compound	case	functional	remark	quadrupole interaction constant C_Q of the ⁷¹Ga nucleus [MHz]
amorphous InGaZnO4 of low density (5.24 g/cm³)	Ga atom (bonded to 4 O; 2.53 Å from the defect) at an O vacancy (charge +2; the missing O was bonded to 2 Ga and 2 Zn; nearest metals Zn at 1.8 Å, Zn at 2.5 Å, Ga at 2.5 Å, Ga at 2.6 Å and Zn at 3.5 Å)	HSE06 on r2SCAN geometries	such values missed their lab check; a learned potential made the glass; includes a lasting rearrangement of the glass	-24.2